crystal & symmetry & theory & calculated direct band gap deformation potential ∂E$_{g}$,dir/∂ln V [eV] & bulk modulus [GPa] \\
\hline
trigonal RbAlSe$_{2}$O$_{8}$ & #164 & r2SCAN & -1.23 & 23.4 \\